First-principles data

formula; symmetry; method; bare conduction-electron plasma energy Ep [eV]; smallest principal Drude plasma energy ħω_p [eV]; ħω of the lowest plasmon [eV]; plasmonic quality factor −ε1/ε2 at 633 nm; solar absorptance of an opaque sample [%]; luminous transmittance of a 10 nm thick film [%]
Y3Pt2Zn4; C2/m; r2SCAN meta-GGA; 4.30; 3.73; 13.22; 0.83; 34; 39